Relaxed structures from a DFT study of Mn on Ga's site next to Zn on Ga's site in GaN (P63mc)

They can include metastable forms and reference structures, such as a clean host or a free molecule. Learned potentials proposed many of the starting structures, and made any amorphous part.

A periodic cell (Ga148MnN150Zn, charge +1, net moment 2 μB), relaxed in r2SCAN:
300
Lattice="15.919 0 0 -7.9595 13.7863 0 0 0 15.5531" pbc="T T T"
Ga 6.367 1.841 0.001
Ga 9.549 1.841 0.001
Ga 3.201 1.87 0.017
Ga 12.715 1.87 0.017
Ga -1.634 4.606 0.036
Ga 1.631 4.606 0.036
Ga 4.785 4.601 0.006
Ga 7.958 4.596 0.002
Ga 11.131 4.601 0.006
Ga -3.184 7.352 0.004
Ga -0.001 7.353 0.008
Ga 3.182 7.352 0.004
Ga 6.366 7.351 0.002
Ga 9.551 7.351 0.002
Ga -4.777 10.107 0.002
Ga -1.591 10.11 0.003
Ga 1.589 10.11 0.003
Ga 4.774 10.107 0.002
Ga 7.958 10.094 0.004
Ga -6.382 12.835 0.019
Ga 6.379 12.835 0.019
Ga -3.183 12.866 0.006
Ga -0.001 12.866 0.002
Ga 3.18 12.866 0.006
N -0.001 1.762 1.757
N -1.652 4.624 1.935
N 1.65 4.624 1.935
N 3.187 1.843 1.951
N 6.367 1.838 1.951
N 9.55 1.838 1.951
N 12.73 1.843 1.951
N 4.789 4.595 1.953
N 7.958 4.596 1.952
N 11.128 4.595 1.953
N -3.191 7.364 1.952
N -0.001 7.353 1.954
N 3.188 7.364 1.952
N 6.367 7.355 1.952
N 9.549 7.355 1.952
N -4.779 10.113 1.951
N -1.593 10.112 1.953
N 1.59 10.112 1.953
N 4.776 10.113 1.951
N 7.958 10.111 1.953
N -6.367 12.861 1.953
N -3.185 12.869 1.955
N -0.001 12.868 1.953
N 3.182 12.869 1.955
N 6.364 12.861 1.953
Ga 1.626 0.905 2.582
Ga 4.784 0.918 2.598
Ga 7.958 0.918 2.594
Ga 11.132 0.918 2.598
Ga 14.29 0.905 2.582
Zn -0.001 3.741 2.611
Ga 3.184 3.696 2.601
Ga 6.371 3.678 2.597
Ga 9.546 3.678 2.597
Ga 12.732 3.696 2.601
Ga -1.598 6.431 2.593
Ga 1.595 6.431 2.593
Ga 4.774 6.435 2.593
Ga 7.958 6.434 2.593
Ga 11.142 6.435 2.593
Ga -3.184 9.193 2.594
Ga -0.001 9.188 2.595
Ga 3.182 9.193 2.594
Ga 6.365 9.189 2.595
Ga 9.551 9.189 2.595
Ga -4.766 11.941 2.6
Ga -1.59 11.946 2.596
Ga 1.587 11.946 2.596
Ga 4.763 11.941 2.6
Ga 7.958 11.94 2.604
N 1.579 0.924 4.519
N 4.772 0.92 4.546
N 7.958 0.92 4.546
N 11.145 0.92 4.546
N 14.337 0.924 4.519
N 3.185 3.678 4.549
N 6.367 3.676 4.548
N 9.549 3.676 4.548
N 12.731 3.678 4.549
N -1.594 6.434 4.547
N 1.592 6.434 4.547
N 4.775 6.434 4.545
N 7.958 6.434 4.545
N 11.142 6.434 4.545
N -3.186 9.193 4.546
N -0.001 9.191 4.547
N 3.184 9.193 4.546
N 6.366 9.193 4.546
N 9.55 9.192 4.546
N -1.594 11.949 4.547
N 1.591 11.949 4.547
N 7.958 11.948 4.546
N -4.778 11.951 4.547
N 4.775 11.951 4.547
N -0.001 3.667 4.599
Ga 3.181 1.845 5.18
Ga 6.367 1.84 5.187
Ga 9.549 1.84 5.187
Ga 12.735 1.846 5.18
Ga -0.001 1.854 5.192
Ga -1.584 4.591 5.184
Ga 1.582 4.591 5.184
Ga 4.775 4.597 5.187
Ga 7.958 4.597 5.186
Ga 11.141 4.597 5.187
Ga -0.001 7.349 5.183
Ga -3.183 7.352 5.185
Ga 3.18 7.352 5.184
Ga 6.366 7.352 5.185
Ga 9.551 7.352 5.185
Ga -4.777 10.109 5.187
Ga -1.593 10.109 5.185
Ga 1.59 10.109 5.185
Ga 4.774 10.109 5.187
Ga 7.958 10.106 5.188
Ga -6.37 12.868 5.181
Ga -3.184 12.868 5.188
Ga -0.001 12.868 5.186
Ga 3.181 12.868 5.188
Ga 6.368 12.868 5.181
N -0.001 1.829 7.148
N 3.179 1.837 7.134
N 6.366 1.838 7.139
N 9.551 1.838 7.139
N 12.737 1.837 7.134
N -1.599 4.598 7.146
N 1.596 4.598 7.146
N 4.775 4.595 7.141
N 7.958 4.596 7.139
N 11.141 4.595 7.141
N -3.186 7.354 7.139
N -0.001 7.352 7.14
N 3.183 7.354 7.139
N 6.367 7.354 7.138
N 9.55 7.354 7.138
N -4.778 10.111 7.14
N -1.594 10.111 7.138
N 1.591 10.111 7.138
N 4.775 10.111 7.14
N 7.958 10.112 7.14
N -6.369 12.869 7.133
N -3.186 12.868 7.14
N -0.001 12.868 7.139
N 3.183 12.868 7.14
N 6.366 12.869 7.133
Ga 1.593 0.917 7.776
Ga 4.774 0.92 7.775
Ga 7.958 0.919 7.777
Ga 11.142 0.92 7.775
Ga 14.324 0.917 7.776
Ga -0.001 3.68 7.764
Ga 3.182 3.678 7.776
Ga 6.367 3.677 7.776
Ga 9.549 3.677 7.776
Ga 12.734 3.678 7.776
Ga -1.594 6.435 7.776
Ga 1.591 6.435 7.776
Ga 4.774 6.435 7.775
Ga 7.958 6.434 7.776
Ga 11.142 6.435 7.775
Ga -3.185 9.191 7.776
Ga -0.001 9.19 7.774
Ga 3.182 9.191 7.776
Ga 6.366 9.19 7.776
Ga 9.551 9.19 7.776
Ga -4.776 11.948 7.775
Ga -1.592 11.948 7.776
Ga 1.59 11.947 7.776
Ga 4.774 11.948 7.775
Ga 7.958 11.949 7.773
N 1.594 0.916 9.733
N 4.773 0.92 9.732
N 7.958 0.919 9.732
N 11.143 0.92 9.732
N 14.323 0.916 9.733
N -0.001 3.678 9.728
N 3.182 3.674 9.736
N 6.367 3.676 9.731
N 9.55 3.676 9.731
N 12.734 3.674 9.736
N -1.594 6.433 9.734
N 1.591 6.433 9.734
N 4.774 6.434 9.73
N 7.958 6.434 9.73
N 11.142 6.434 9.73
N -3.185 9.192 9.731
N -0.001 9.192 9.729
N 3.183 9.192 9.731
N 6.366 9.191 9.731
N 9.55 9.191 9.731
N -4.779 11.949 9.732
N -1.594 11.949 9.73
N 1.591 11.949 9.73
N 4.776 11.949 9.732
N 7.958 11.95 9.733
Ga -0.001 1.84 10.338
Ga 3.185 1.838 10.365
Ga 6.367 1.839 10.367
Ga 9.549 1.839 10.367
Ga 12.731 1.838 10.365
Ga -1.593 4.597 10.362
Ga 1.59 4.597 10.362
Ga 4.777 4.597 10.365
Ga 7.958 4.596 10.367
Ga 11.139 4.597 10.365
Ga -3.186 7.354 10.367
Ga -0.001 7.355 10.365
Ga 3.183 7.354 10.367
Ga 6.367 7.352 10.367
Ga 9.55 7.352 10.367
Ga -4.777 10.108 10.367
Ga -1.593 10.11 10.367
Ga 1.59 10.11 10.367
Ga 4.774 10.108 10.367
Ga 7.958 10.106 10.365
Ga -6.368 12.865 10.365
Ga -3.183 12.866 10.366
Ga -0.001 12.867 10.367
Ga 3.181 12.866 10.366
Ga 6.365 12.865 10.364
N -0.001 1.838 12.303
N 3.175 1.835 12.334
N 6.364 1.837 12.324
N 9.553 1.837 12.323
N 12.741 1.835 12.334
N -1.588 4.589 12.332
N 1.585 4.589 12.332
N 4.774 4.595 12.32
N 7.958 4.595 12.321
N 11.142 4.595 12.32
N -3.184 7.351 12.322
N -0.001 7.353 12.32
N 3.182 7.351 12.322
N 6.366 7.352 12.322
N 9.55 7.352 12.322
N -4.778 10.112 12.323
N -1.593 10.11 12.322
N 1.59 10.11 12.322
N 4.775 10.112 12.323
N 7.958 10.11 12.321
N -6.372 12.872 12.334
N -3.186 12.867 12.322
N -0.001 12.867 12.322
N 3.183 12.867 12.322
N 6.369 12.872 12.334
Ga 1.581 0.923 12.92
Ga 14.336 0.923 12.92
Ga -0.001 3.666 12.928
Ga 4.777 0.916 12.957
Ga 7.958 0.918 12.958
Ga 11.14 0.916 12.957
Ga 3.189 3.681 12.955
Ga 6.368 3.677 12.959
Ga 9.549 3.677 12.959
Ga 12.728 3.681 12.955
Ga -1.591 6.438 12.956
Ga 1.588 6.438 12.956
Ga 4.775 6.435 12.96
Ga 7.958 6.433 12.96
Ga 11.142 6.435 12.96
Ga -3.183 9.191 12.958
Ga -0.001 9.192 12.96
Ga 3.181 9.191 12.958
Ga 6.365 9.188 12.959
Ga 9.551 9.188 12.959
Ga -4.772 11.947 12.957
Ga -1.592 11.947 12.959
Ga 1.589 11.947 12.959
Ga 4.77 11.947 12.957
Ga 7.958 11.939 12.957
N 4.753 0.919 14.914
N 7.958 0.918 14.913
N 11.163 0.919 14.914
N 1.497 0.966 14.944
N 14.419 0.966 14.944
N 3.187 3.676 14.904
N 6.366 3.674 14.912
N 9.55 3.674 14.912
N 12.73 3.676 14.904
N -1.583 6.42 14.906
N 1.58 6.42 14.906
N 4.772 6.434 14.913
N 7.958 6.434 14.914
N 11.145 6.434 14.913
N -3.184 9.192 14.912
N -0.001 9.189 14.913
N 3.182 9.192 14.912
N 6.365 9.192 14.913
N 9.552 9.192 14.913
N 7.958 11.944 14.913
N -4.787 11.965 14.914
N -1.596 11.95 14.914
N 1.594 11.95 14.914
N 4.784 11.965 14.914
N -0.001 3.566 14.954
Mn -0.001 1.837 15.551

A periodic cell (Ga148MnN150Zn, net moment 3 μB), relaxed in r2SCAN:
300
Lattice="15.919 0 0 -7.9595 13.7863 0 0 0 15.5531" pbc="T T T"
Ga 0.005 1.799 0.009
Ga 3.187 1.832 0.003
Ga 6.373 1.839 0.002
Ga 9.56 1.843 0.005
Ga 12.755 1.816 0.025
Ga 1.595 4.592 0.011
Ga 4.777 4.594 0.002
Ga 7.965 4.596 0.004
Ga 11.134 4.624 0.025
Ga -3.216 7.378 0.009
Ga -0.001 7.358 0.011
Ga 3.179 7.351 0.002
Ga 6.363 7.351 0.002
Ga 9.542 7.359 0.005
Ga -4.783 10.117 0.002
Ga -1.596 10.116 0.003
Ga 1.591 10.113 0.002
Ga 4.771 10.108 0.002
Ga 7.955 10.108 0.002
Ga -6.366 12.858 0.002
Ga -3.182 12.869 0.001
Ga 0.002 12.872 0.002
Ga 3.186 12.872 0.004
Ga 6.367 12.856 0.005
N -1.508 4.644 1.808
N 12.745 1.775 1.931
N 11.093 4.636 1.931
N 0.005 1.822 1.954
N 3.186 1.835 1.955
N 6.369 1.838 1.954
N 9.555 1.841 1.953
N 1.605 4.593 1.954
N 4.776 4.594 1.953
N 7.949 4.595 1.953
N -3.196 7.366 1.954
N 0.004 7.367 1.954
N 3.18 7.351 1.953
N 6.362 7.352 1.954
N 9.541 7.367 1.954
N -4.779 10.114 1.955
N -1.594 10.114 1.955
N 1.59 10.111 1.953
N 4.772 10.107 1.954
N 7.956 10.109 1.954
N -6.366 12.863 1.955
N -3.184 12.868 1.954
N 0 12.869 1.954
N 3.178 12.859 1.953
N 6.375 12.851 1.954
Ga 1.597 0.911 2.597
Ga 4.78 0.918 2.594
Ga 7.967 0.924 2.593
Ga 11.157 0.924 2.588
Ga 14.315 0.911 2.593
Ga 0.016 3.657 2.568
Ga 3.192 3.671 2.596
Ga 6.369 3.676 2.594
Ga 9.562 3.687 2.588
Zn 12.713 3.664 2.594
Ga 1.59 6.433 2.594
Ga 4.774 6.432 2.593
Ga 7.958 6.433 2.591
Ga 11.13 6.428 2.593
Ga -1.602 6.458 2.568
Ga -3.189 9.2 2.597
Ga 0 9.202 2.596
Ga 3.181 9.191 2.593
Ga 6.365 9.19 2.593
Ga 9.547 9.194 2.596
Ga -4.775 11.949 2.595
Ga 4.774 11.948 2.591
Ga 7.96 11.943 2.596
Ga -1.591 11.953 2.594
Ga 1.592 11.95 2.594
N 1.593 0.919 4.548
N 4.777 0.92 4.547
N 7.961 0.921 4.547
N 11.146 0.919 4.545
N 14.328 0.915 4.547
N -0.007 3.681 4.52
N 3.183 3.675 4.547
N 6.367 3.677 4.547
N 9.553 3.679 4.545
N -1.592 6.427 4.52
N 1.59 6.433 4.544
N 4.773 6.433 4.546
N 7.958 6.434 4.546
N 11.14 6.437 4.547
N -3.184 9.192 4.548
N -0.001 9.192 4.547
N 3.181 9.19 4.546
N 6.366 9.19 4.546
N 9.55 9.193 4.549
N -4.775 11.949 4.548
N -1.591 11.95 4.547
N 1.592 11.948 4.547
N 4.775 11.947 4.546
N 7.96 11.947 4.549
N 12.744 3.682 4.598
Ga -0.006 1.839 5.176
Ga 3.185 1.837 5.186
Ga 6.37 1.839 5.184
Ga 9.558 1.842 5.18
Ga 12.737 1.853 5.179
Ga -1.603 4.59 5.184
Ga 1.587 4.594 5.177
Ga 4.776 4.595 5.186
Ga 7.964 4.595 5.182
Ga 11.157 4.591 5.179
Ga -3.187 7.348 5.176
Ga -0.004 7.35 5.177
Ga 3.182 7.352 5.185
Ga 6.367 7.352 5.184
Ga 9.551 7.352 5.184
Ga -4.777 10.11 5.186
Ga -1.593 10.112 5.186
Ga 1.591 10.111 5.186
Ga 4.774 10.11 5.184
Ga 7.958 10.109 5.186
Ga -6.369 12.867 5.186
Ga -3.183 12.868 5.186
Ga 0.002 12.87 5.184
Ga 3.185 12.872 5.182
Ga 6.366 12.868 5.184
N 0 1.841 7.133
N 3.184 1.838 7.139
N 6.368 1.839 7.138
N 9.553 1.839 7.138
N 12.736 1.834 7.145
N -1.583 4.601 7.145
N 1.591 4.594 7.132
N 4.774 4.595 7.139
N 7.958 4.596 7.138
N 11.14 4.599 7.145
N -3.182 7.352 7.133
N -0.002 7.353 7.132
N 3.181 7.352 7.139
N 6.365 7.352 7.138
N 9.55 7.354 7.139
N -4.776 10.11 7.139
N -1.592 10.111 7.139
N 1.591 10.11 7.139
N 4.774 10.109 7.138
N 7.958 10.109 7.139
N -6.368 12.867 7.139
N -3.184 12.868 7.139
N 0 12.868 7.138
N 3.183 12.867 7.138
N 6.368 12.866 7.139
Ga 1.59 0.92 7.773
Ga 4.777 0.92 7.777
Ga 7.962 0.921 7.774
Ga 11.145 0.92 7.775
Ga 14.326 0.919 7.774
Ga 0.001 3.677 7.777
Ga 3.183 3.677 7.775
Ga 6.368 3.677 7.776
Ga 9.553 3.678 7.775
Ga 12.736 3.677 7.766
Ga -1.592 6.435 7.777
Ga 1.588 6.432 7.774
Ga 4.774 6.433 7.777
Ga 7.959 6.433 7.775
Ga 11.143 6.433 7.774
Ga -3.184 9.19 7.774
Ga -0.001 9.19 7.775
Ga 3.183 9.191 7.777
Ga 6.366 9.19 7.776
Ga 9.55 9.191 7.776
Ga -4.776 11.949 7.776
Ga -1.591 11.95 7.777
Ga 1.592 11.949 7.776
Ga 4.774 11.948 7.775
Ga 7.958 11.947 7.776
N 1.592 0.919 9.729
N 4.776 0.92 9.73
N 7.96 0.92 9.729
N 11.145 0.92 9.733
N 14.329 0.919 9.732
N 0.002 3.675 9.734
N 3.182 3.677 9.731
N 6.367 3.677 9.73
N 9.552 3.678 9.733
N 12.738 3.678 9.73
N -1.593 6.437 9.734
N 1.588 6.432 9.732
N 4.773 6.433 9.731
N 7.957 6.434 9.729
N 11.144 6.436 9.732
N -3.184 9.191 9.729
N -0.001 9.189 9.731
N 3.182 9.19 9.731
N 6.366 9.19 9.73
N 9.55 9.192 9.729
N -4.775 11.949 9.73
N -1.592 11.949 9.73
N 1.592 11.948 9.73
N 4.775 11.947 9.729
N 7.959 11.947 9.729
Ga 0.001 1.836 10.367
Ga 3.184 1.837 10.367
Ga 6.369 1.838 10.368
Ga 9.552 1.839 10.366
Ga 12.737 1.84 10.364
Ga -1.59 4.597 10.361
Ga 1.591 4.594 10.371
Ga 4.776 4.595 10.368
Ga 7.959 4.596 10.368
Ga 11.145 4.596 10.364
Ga -3.186 7.356 10.368
Ga -0.002 7.353 10.371
Ga 3.182 7.352 10.368
Ga 6.366 7.352 10.368
Ga 9.549 7.354 10.366
Ga -4.778 10.111 10.366
Ga -1.593 10.111 10.367
Ga 1.591 10.111 10.368
Ga 4.774 10.109 10.368
Ga 7.958 10.109 10.367
Ga -6.368 12.866 10.366
Ga -3.184 12.868 10.368
Ga 0 12.869 10.368
Ga 3.184 12.867 10.368
Ga 6.367 12.865 10.366
N 0.002 1.836 12.324
N 3.184 1.837 12.322
N 6.369 1.839 12.322
N 9.553 1.84 12.319
N 12.74 1.845 12.327
N -1.584 4.6 12.325
N 1.588 4.592 12.332
N 4.774 4.594 12.323
N 7.961 4.596 12.321
N 11.151 4.597 12.327
N 3.178 7.35 12.324
N -3.186 7.356 12.324
N -0.006 7.352 12.332
N 6.364 7.351 12.322
N 9.547 7.354 12.319
N -4.778 10.111 12.32
N -1.593 10.112 12.322
N 1.59 10.11 12.323
N 4.772 10.108 12.322
N 7.956 10.109 12.321
N -6.369 12.865 12.32
N -3.184 12.868 12.322
N 0.001 12.869 12.322
N 3.185 12.869 12.321
N 6.366 12.864 12.319
Ga 12.745 3.682 12.944
Ga 1.596 0.914 12.961
Ga 4.778 0.919 12.961
Ga 7.962 0.921 12.961
Ga 11.143 0.921 12.958
Ga 14.329 0.912 12.959
Ga 0 3.667 12.959
Ga 3.186 3.673 12.962
Ga 6.37 3.676 12.96
Ga 9.553 3.676 12.958
Ga -1.6 6.439 12.959
Ga 1.589 6.432 12.964
Ga 4.773 6.432 12.961
Ga 7.957 6.434 12.961
Ga 11.138 6.44 12.959
Ga -3.187 9.198 12.961
Ga -0.003 9.195 12.962
Ga 3.181 9.19 12.961
Ga 6.365 9.19 12.961
Ga 9.548 9.192 12.96
Ga -4.776 11.948 12.959
Ga 4.774 11.947 12.961
Ga 7.958 11.946 12.96
Ga -1.591 11.951 12.961
Ga 1.592 11.951 12.96
N 1.602 0.907 14.913
N 4.78 0.92 14.914
N 7.966 0.923 14.914
N 11.152 0.931 14.906
N 14.335 0.905 14.904
N -0.018 3.641 14.939
N 3.179 3.673 14.915
N 6.37 3.677 14.913
N 9.565 3.679 14.906
N 12.789 3.708 14.937
N -1.632 6.437 14.939
N 1.579 6.426 14.918
N 4.769 6.431 14.914
N 7.956 6.433 14.914
N 11.135 6.448 14.905
N -3.19 9.206 14.913
N -0.006 9.189 14.915
N 3.178 9.187 14.914
N 6.363 9.189 14.914
N 9.548 9.194 14.912
N -4.773 11.95 14.912
N 4.773 11.946 14.914
N 7.96 11.944 14.912
N -1.589 11.952 14.914
N 1.593 11.951 14.913
Mn -1.589 4.598 15.546

A periodic cell (Ga148MnN150Zn, charge -1, net moment 4 μB), relaxed in r2SCAN:
300
Lattice="15.919 0 0 -7.9595 13.7863 0 0 0 15.5531" pbc="T T T"
Ga 0 1.819 0.008
Ga 3.181 1.836 0.003
Ga 6.368 1.839 0
Mn -1.635 4.571 0.048
Ga 1.578 4.584 0.013
Ga 4.773 4.593 0.003
Ga 7.958 4.594 0.001
Ga -0.018 7.348 0.013
Ga 3.173 7.348 0.004
Ga -3.202 7.364 0.008
Ga 6.363 7.351 0.001
Ga 9.548 7.352 0.002
Ga -4.782 10.114 0.002
Ga -1.596 10.11 0.003
Ga 1.588 10.11 0.003
Ga 4.771 10.108 0.001
Ga 7.955 10.109 0.002
Ga -6.369 12.861 0.002
Ga -3.185 12.867 0.001
Ga 0 12.869 0
Ga 3.181 12.868 0.001
Ga 6.364 12.866 0.002
N 9.554 1.841 1.946
N 12.744 1.781 1.914
N 11.097 4.634 1.914
N -1.46 4.673 1.928
N 0.009 1.834 1.961
N 3.189 1.836 1.957
N 6.369 1.838 1.953
N 1.625 4.598 1.962
N 4.784 4.596 1.955
N 7.951 4.596 1.952
N -3.184 7.364 1.961
N 0.018 7.382 1.962
N 3.187 7.356 1.957
N 6.367 7.354 1.954
N 9.546 7.367 1.953
N -4.777 10.115 1.956
N -1.592 10.116 1.957
N 1.596 10.118 1.955
N 4.776 10.11 1.954
N 7.959 10.111 1.954
N -6.365 12.865 1.956
N -3.183 12.869 1.955
N 0 12.87 1.953
N 3.18 12.861 1.952
N 6.377 12.856 1.953
Ga 1.593 0.918 2.595
Ga 4.78 0.92 2.593
Ga 7.969 0.926 2.588
Ga 11.165 0.933 2.576
Ga 14.316 0.926 2.581
Ga 0.028 3.679 2.596
Ga 3.198 3.675 2.596
Ga 6.374 3.678 2.592
Ga 9.574 3.69 2.576
Zn 12.755 3.689 2.566
Ga 1.593 6.435 2.594
Ga 4.777 6.434 2.592
Ga 7.964 6.433 2.587
Ga 11.143 6.421 2.581
Ga -1.576 6.457 2.596
Ga -3.185 9.194 2.595
Ga 0.006 9.205 2.596
Ga 3.184 9.194 2.592
Ga 6.368 9.192 2.591
Ga 9.55 9.193 2.593
Ga -4.775 11.95 2.594
Ga 7.96 11.947 2.593
Ga -1.59 11.952 2.593
Ga 1.595 11.954 2.592
Ga 4.777 11.954 2.587
N 1.597 0.918 4.55
N 4.779 0.92 4.547
N 7.963 0.922 4.543
N 11.149 0.923 4.538
N 14.331 0.918 4.543
N 6.371 3.678 4.547
N 9.556 3.681 4.538
N 4.777 6.435 4.548
N 7.96 6.436 4.543
N 11.144 6.439 4.543
N -3.183 9.197 4.55
N 3.184 9.193 4.548
N 6.368 9.192 4.546
N 9.552 9.194 4.547
N 4.777 11.949 4.543
N 7.962 11.948 4.547
N -4.774 11.95 4.549
N -1.59 11.952 4.547
N 1.594 11.951 4.547
N 0.012 3.677 4.553
N 3.191 3.676 4.551
N 12.751 3.686 4.591
N -1.586 6.445 4.553
N 1.595 6.436 4.55
N 0.003 9.199 4.551
Ga -0.002 1.84 5.18
Ga 3.186 1.839 5.186
Ga 6.372 1.84 5.182
Ga 9.561 1.845 5.171
Ga 12.741 1.86 5.169
Ga -1.594 4.595 5.178
Ga 1.596 4.597 5.187
Ga 4.781 4.596 5.186
Ga 7.969 4.595 5.176
Ga 11.165 4.591 5.169
Ga -3.184 7.352 5.18
Ga 0.002 7.357 5.187
Ga 3.185 7.354 5.186
Ga 6.37 7.353 5.182
Ga 9.556 7.351 5.178
Ga -4.775 10.111 5.185
Ga -1.591 10.113 5.186
Ga 1.594 10.115 5.186
Ga 4.776 10.113 5.182
Ga 7.96 10.111 5.184
Ga -6.367 12.868 5.185
Ga -3.182 12.869 5.185
Ga 0.003 12.872 5.182
Ga 3.188 12.877 5.177
Ga 6.368 12.873 5.178
N 0.002 1.839 7.137
N 3.185 1.839 7.141
N 6.367 1.839 7.137
N 9.551 1.839 7.13
N 12.737 1.834 7.138
N -1.582 4.602 7.145
N 1.596 4.597 7.142
N 4.776 4.596 7.141
N 7.958 4.597 7.133
N 11.14 4.6 7.138
N -3.183 7.355 7.137
N 0.003 7.357 7.142
N 3.183 7.353 7.141
N 6.366 7.353 7.137
N 9.549 7.356 7.135
N -4.776 10.112 7.139
N -1.592 10.112 7.141
N 1.592 10.111 7.141
N 4.775 10.11 7.137
N 7.958 10.11 7.138
N -6.367 12.867 7.139
N -3.184 12.868 7.14
N 0 12.868 7.137
N 3.183 12.867 7.133
N 6.368 12.865 7.135
Ga 1.59 0.92 7.776
Ga 4.776 0.92 7.777
Ga 7.962 0.922 7.772
Ga 11.145 0.921 7.767
Ga 14.326 0.92 7.77
Ga 0 3.678 7.777
Ga 3.184 3.677 7.78
Ga 6.369 3.678 7.774
Ga 9.553 3.678 7.767
Ga 12.738 3.679 7.76
Ga -1.591 6.434 7.777
Ga 1.591 6.434 7.781
Ga 4.775 6.434 7.778
Ga 7.96 6.434 7.772
Ga 11.143 6.434 7.77
Ga -3.184 9.19 7.776
Ga 0 9.192 7.78
Ga 3.183 9.191 7.778
Ga 6.367 9.191 7.776
Ga 9.55 9.191 7.775
Ga -4.776 11.949 7.777
Ga -1.591 11.949 7.777
Ga 4.775 11.95 7.772
Ga 7.958 11.949 7.775
Ga 1.593 11.95 7.774
N 1.591 0.918 9.73
N 4.774 0.919 9.731
N 7.956 0.918 9.726
N 11.138 0.916 9.721
N 14.329 0.915 9.724
N -0.001 3.675 9.731
N 3.18 3.676 9.734
N 6.364 3.676 9.728
N 9.545 3.675 9.721
N 12.734 3.676 9.721
N -1.595 6.435 9.731
N 1.587 6.432 9.737
N 4.772 6.433 9.732
N 7.956 6.434 9.726
N 11.14 6.438 9.724
N -3.186 9.192 9.73
N -0.003 9.189 9.734
N 3.181 9.189 9.732
N 6.365 9.19 9.729
N 9.549 9.192 9.728
N -4.777 11.948 9.731
N -1.594 11.948 9.731
N 1.589 11.946 9.728
N 4.773 11.946 9.726
N 7.958 11.947 9.728
Ga -0.003 1.838 10.369
Ga 3.181 1.838 10.372
Ga 6.367 1.838 10.368
Ga 9.55 1.838 10.362
Ga 12.733 1.835 10.353
Ga -1.595 4.595 10.369
Ga 1.585 4.592 10.378
Ga 4.772 4.594 10.371
Ga 7.957 4.595 10.365
Ga 11.139 4.597 10.353
Ga -0.007 7.35 10.378
Ga -3.186 7.352 10.369
Ga 3.178 7.351 10.374
Ga 6.365 7.352 10.369
Ga 9.548 7.353 10.366
Ga -4.778 10.109 10.369
Ga -1.595 10.109 10.372
Ga 1.588 10.109 10.371
Ga 4.773 10.109 10.369
Ga 7.957 10.109 10.368
Ga -6.37 12.867 10.369
Ga -3.186 12.867 10.37
Ga -0.001 12.868 10.368
Ga 3.182 12.867 10.365
Ga 6.365 12.866 10.366
N -0.003 1.834 12.319
N 3.18 1.836 12.324
N 6.364 1.837 12.321
N 9.547 1.837 12.312
N 12.732 1.824 12.299
N -1.6 4.592 12.322
N 1.58 4.59 12.332
N 4.769 4.594 12.323
N 7.951 4.596 12.316
N 11.129 4.601 12.299
N -0.011 7.347 12.332
N 3.175 7.348 12.327
N -3.19 7.354 12.319
N 6.361 7.351 12.322
N 9.543 7.355 12.317
N -4.78 10.11 12.321
N -1.596 10.109 12.324
N 1.586 10.106 12.323
N 4.77 10.106 12.322
N 7.955 10.108 12.321
N -6.371 12.865 12.321
N -3.186 12.867 12.323
N -0.003 12.866 12.321
N 3.179 12.861 12.316
N 6.364 12.86 12.317
Ga 12.714 3.665 12.936
Ga 1.587 0.917 12.965
Ga 4.773 0.919 12.963
Ga 7.959 0.92 12.96
Ga 11.14 0.916 12.954
Ga 14.323 0.915 12.956
Ga -0.016 3.668 12.984
Ga 3.176 3.675 12.968
Ga 6.363 3.676 12.961
Ga 9.547 3.676 12.954
Ga -1.608 6.426 12.984
Ga 1.581 6.428 12.972
Ga 4.769 6.432 12.964
Ga 7.955 6.432 12.961
Ga 11.137 6.433 12.956
Ga -3.189 9.189 12.965
Ga -0.006 9.186 12.968
Ga 3.178 9.188 12.964
Ga 6.363 9.189 12.962
Ga 9.547 9.19 12.962
Ga -4.779 11.947 12.962
Ga -1.594 11.947 12.963
Ga 1.589 11.946 12.961
Ga 4.772 11.946 12.961
Ga 7.956 11.947 12.962
N 1.599 0.904 14.916
N 4.775 0.919 14.915
N 7.957 0.918 14.912
N 11.132 0.907 14.898
N 14.33 0.906 14.9
N 0.014 3.634 14.934
N 12.687 3.65 14.852
N 3.184 3.674 14.918
N 6.362 3.676 14.912
N 9.535 3.674 14.898
N 1.579 6.427 14.923
N 4.769 6.433 14.916
N 7.953 6.434 14.912
N 11.133 6.444 14.9
N -1.622 6.468 14.934
N -3.194 9.206 14.916
N -0.003 9.193 14.918
N 3.179 9.187 14.916
N 6.363 9.189 14.914
N 9.546 9.193 14.913
N -4.777 11.949 14.914
N -1.593 11.95 14.915
N 1.588 11.945 14.912
N 4.772 11.943 14.912
N 7.958 11.944 14.913
Ga 9.555 1.841 15.547
Ga 12.733 1.833 15.547
Ga 11.136 4.597 15.547
